First-principles data

We ran r2SCAN+U on trigonal FeIrO₆Zn (P3̄1c, #163) and found that its average second-order on-site IFC of Zn atoms is 95 N/m, its average second-order on-site IFC of Fe atoms is 295 N/m, its average second-order on-site IFC of Ir atoms is 687 N/m and its average second-order on-site IFC of O atoms is 205 N/m.
We ran r2SCAN+rVV10 on BiInTe2 (R3m) and found that its average second-order on-site IFC of Bi atoms is 60 N/m, its average second-order on-site IFC of In atoms is 23 N/m and its average second-order on-site IFC of Te atoms is 54 N/m.
When tetragonal BaPr₂S₅Zn (I4/mcm, #140) is calculated with r2SCAN, the average second-order on-site IFC of Ba atoms is 46 N/m, the average second-order on-site IFC of Pr atoms is 118 N/m, the average second-order on-site IFC of Zn atoms is 122 N/m and the average second-order on-site IFC of S atoms is 101 N/m.
We ran r2SCAN on monoclinic lanthanum calcium borate (C2, #5) and found that its average second-order on-site IFC of Ca atoms is 138 N/m, its average second-order on-site IFC of La atoms is 189 N/m, its average second-order on-site IFC of B atoms is 579 N/m and its average second-order on-site IFC of O atoms is 409 N/m.
When trigonal Ca₃S₂Se (P3̄m1, #164) is calculated with r2SCAN, the average second-order on-site IFC of Ca atoms is 85 N/m, the average second-order on-site IFC of Se atoms is 94 N/m and the average second-order on-site IFC of S atoms is 88 N/m.
We ran r2SCAN on tetragonal MgPd₂Sb₂Zr (I4̄2d, #122) and found that its average second-order on-site IFC of Mg atoms is 63 N/m, its average second-order on-site IFC of Zr atoms is 168 N/m, its average second-order on-site IFC of Pd atoms is 130 N/m and its average second-order on-site IFC of Sb atoms is 145 N/m.
We ran r2SCAN on La2PtO4 (Cmce) and found that its average second-order on-site IFC of La atoms is 209 N/m, its average second-order on-site IFC of Pt atoms is 283 N/m and its average second-order on-site IFC of O atoms is 152 N/m.
When K2PbNi(NO2)6 (Fm-3) is calculated with r2SCAN+U, the average second-order on-site IFC of K atoms is 15 N/m, the average second-order on-site IFC of Pb atoms is 90 N/m, the average second-order on-site IFC of Ni atoms is 205 N/m, the average second-order on-site IFC of N atoms is 683 N/m and the average second-order on-site IFC of O atoms is 358 N/m.
We ran r2SCAN+rVV10 on cubic Ba₃BiO (Pm3̄m, #221) and found that its average second-order on-site IFC of Ba atoms is 55 N/m, its average second-order on-site IFC of Bi atoms is 46 N/m and its average second-order on-site IFC of O atoms is 56 N/m.
We ran r2SCAN on monoclinic BaMg₃N₄Ti (Cm, #8) and found that its average second-order on-site IFC of Ba atoms is 101 N/m, its average second-order on-site IFC of Mg atoms is 170 N/m, its average second-order on-site IFC of Ti atoms is 408 N/m and its average second-order on-site IFC of N atoms is 202 N/m.
We ran r2SCAN on Sr2CuGaO3S (P4/nmm) and found that its average second-order on-site IFC of Sr atoms is 120 N/m, its average second-order on-site IFC of Cu atoms is 41 N/m, its average second-order on-site IFC of Ga atoms is 292 N/m, its average second-order on-site IFC of O atoms is 161 N/m and its average second-order on-site IFC of S atoms is 108 N/m.
When TiFeRhAl (F-43m) is calculated with r2SCAN, the average second-order on-site IFC of Ti atoms is 214 N/m, the average second-order on-site IFC of Fe atoms is 189 N/m, the average second-order on-site IFC of Rh atoms is 245 N/m and the average second-order on-site IFC of Al atoms is 172 N/m.
We ran r2SCAN+rVV10 on TaNiTe5 (Cmcm) and found that its average second-order on-site IFC of Ni atoms is 148 N/m, its average second-order on-site IFC of Ta atoms is 230 N/m and its average second-order on-site IFC of Te atoms is 106 N/m.
When CdInSbTe (R3m) is calculated with r2SCAN+rVV10, the average second-order on-site IFC of Cd atoms is 74 N/m, the average second-order on-site IFC of In atoms is 112 N/m, the average second-order on-site IFC of Sb atoms is 133 N/m and the average second-order on-site IFC of Te atoms is 101 N/m.
We ran r2SCAN+rVV10 on monoclinic Cs₃Se₆Sr₂U (C2/m, #12) and found that its average second-order on-site IFC of Cs atoms is 31 N/m, its average second-order on-site IFC of Sr atoms is 77 N/m, its average second-order on-site IFC of U atoms is 221 N/m and its average second-order on-site IFC of Se atoms is 75 N/m.
We ran r2SCAN on hexagonal FeS₆Ta₃ (P6₃22, #182) and found that its average second-order on-site IFC of Fe atoms is 83 N/m, its average second-order on-site IFC of Ta atoms is 300 N/m and its average second-order on-site IFC of S atoms is 192 N/m.
When trigonal Te (P3121) is calculated with r2SCAN+rVV10, the average second-order on-site IFC of Te atoms is 69 N/m.
We ran r2SCAN on Ti6Pd7Al16 (Fm-3m) and found that its average second-order on-site IFC of Ti atoms is 114 N/m, its average second-order on-site IFC of Pd atoms is 157 N/m and its average second-order on-site IFC of Al atoms is 141 N/m.
We ran r2SCAN on monoclinic HO₅Rb₅Si (C2/m, #12) and found that its average second-order on-site IFC of Rb atoms is 47 N/m, its average second-order on-site IFC of H atoms is 277 N/m, its average second-order on-site IFC of Si atoms is 675 N/m and its average second-order on-site IFC of O atoms is 229 N/m.
We ran r2SCAN on Rb2CaH4 (I4/mmm) and found that its average second-order on-site IFC of Rb atoms is 25 N/m, its average second-order on-site IFC of Ca atoms is 105 N/m and its average second-order on-site IFC of H atoms is 33 N/m.
We ran r2SCAN on orthorhombic FePV (Pnma, #62) and found that its average second-order on-site IFC of V atoms is 171 N/m, its average second-order on-site IFC of Fe atoms is 284 N/m and its average second-order on-site IFC of P atoms is 282 N/m.
We ran r2SCAN+rVV10 on tetragonal Ca₃MgSe₄ (P4/mmm, #123) and found that its average second-order on-site IFC of Ca atoms is 90 N/m, its average second-order on-site IFC of Mg atoms is 36 N/m and its average second-order on-site IFC of Se atoms is 88 N/m.
We ran r2SCAN on trigonal F₆GaLiPd (P3̄1c, #163) and found that its average second-order on-site IFC of Li atoms is 60 N/m, its average second-order on-site IFC of Pd atoms is 207 N/m, its average second-order on-site IFC of Ga atoms is 368 N/m and its average second-order on-site IFC of F atoms is 130 N/m.
When CoSO4 (Cmcm) is calculated with r2SCAN+U, the average second-order on-site IFC of Co atoms is 163 N/m, the average second-order on-site IFC of S atoms is 1215 N/m and the average second-order on-site IFC of O atoms is 368 N/m.
We ran r2SCAN+U on triclinic F₆FeMg (P1̄, #2) and found that its average second-order on-site IFC of Mg atoms is 166 N/m, its average second-order on-site IFC of Fe atoms is 537 N/m and its average second-order on-site IFC of F atoms is 129 N/m.
When monoclinic InSSb (C2/m, #12) is calculated with r2SCAN+rVV10, the average second-order on-site IFC of In atoms is 130 N/m, the average second-order on-site IFC of Sb atoms is 114 N/m and the average second-order on-site IFC of S atoms is 107 N/m.
We ran r2SCAN+rVV10 on orthorhombic C₆H₆CuN₅ (Pmmn, #59) and found that its average second-order on-site IFC of Cu atoms is 95 N/m, its average second-order on-site IFC of C atoms is 879 N/m, its average second-order on-site IFC of N atoms is 646 N/m and its average second-order on-site IFC of H atoms is 221 N/m.
We ran r2SCAN on monoclinic sodium trititanate (P2₁/m, #11) and found that its average second-order on-site IFC of Na atoms is 41 N/m, its average second-order on-site IFC of Ti atoms is 411 N/m and its average second-order on-site IFC of O atoms is 216 N/m.
We ran r2SCAN+U on Co3FeO8 (Cc) and found that its average second-order on-site IFC of Co atoms is 495 N/m, its average second-order on-site IFC of Fe atoms is 254 N/m and its average second-order on-site IFC of O atoms is 235 N/m.
We ran r2SCAN+rVV10 on beta-hafnium nitride bromide and found that its average second-order on-site IFC of Hf atoms is 323 N/m, its average second-order on-site IFC of N atoms is 278 N/m and its average second-order on-site IFC of Br atoms is 86 N/m.
When monoclinic BrIRh₂Te₂ (Cm, #8) is calculated with r2SCAN+rVV10, the average second-order on-site IFC of Rh atoms is 200 N/m, the average second-order on-site IFC of Te atoms is 163 N/m, the average second-order on-site IFC of I atoms is 87 N/m and the average second-order on-site IFC of Br atoms is 67 N/m.
When orthorhombic AgCaO₄V (Pnma, #62) is calculated with r2SCAN, the average second-order on-site IFC of Ag atoms is 58 N/m, the average second-order on-site IFC of Ca atoms is 120 N/m, the average second-order on-site IFC of V atoms is 755 N/m and the average second-order on-site IFC of O atoms is 219 N/m.